crystal; theory; valence offset (film less substrate) [eV]; conduction offset (film less substrate) [eV]
Sb2S3 (100)/CaCN2 (01-12) interface; r2SCAN+rVV10 with HSE06 band edges; 0.342; -2.73
LuNiSb (110)/hexagonal BN (0001) interface; r2SCAN+rVV10 with HSE06 band edges; 3.70; -1.47
Ag2SO4 (001)/Si (111) interface; r2SCAN+rVV10 with HSE06 band edges; -1.77; 0.276
P4/nmm WO3(001) on Pbcn Rh2O3(100); r2SCAN+rVV10 with HSE06 band edges; -1.17; -2.07
AlInP2 (100) [zincblende (110)]/LaVO4 (010) interface, fit 2; r2SCAN+rVV10 with HSE06 band edges; 3.32; 0.388
ZnGeAs2 (110)/KBr (100) interface, fit 2; r2SCAN+rVV10 with HSE06 band edges; 1.66; -2.84
InGaO3 (0001)/MgNb2O6 (100) interface; r2SCAN+rVV10 with HSE06 band edges; 0.650; -1.24
BeO2H2 (011)/PbSe (100) interface; r2SCAN+rVV10 with HSE06 band edges; -4.38; 2.92
BaCu2O2 (001)/TiPtGe (100) interface; r2SCAN+rVV10 with HSE06 band edges; -2.10; -1.02
CaZrO3 (001)/Si (100) interface, fit 3; r2SCAN+rVV10 with HSE06 band edges; -4.13; 0.386
BaMgF4 (010)/MgO (100) interface; r2SCAN+rVV10 with HSE06 band edges; -4.11; -1.33
GaP (110)/BaMg2P2 (0001) interface; r2SCAN+rVV10 with HSE06 band edges; 0.335; 0.791
LaSeF (0001)/hexagonal MoS2 (0001) interface; r2SCAN+rVV10 with HSE06 band edges; 0.976; 1.98
Ga2AsP (001) [zincblende (100)]/Y2MoO6 (100) interface; r2SCAN+rVV10 with HSE06 band edges; 2.68; 1.11
Cu3TaTe4 (110)/Bi2O2Se (103) interface; r2SCAN+rVV10 with HSE06 band edges; 1.15; 1.84
t-HfO2 (101)/t-ZrO2 (101) interface; r2SCAN+rVV10 with HSE06 band edges; 0.0764; 0.688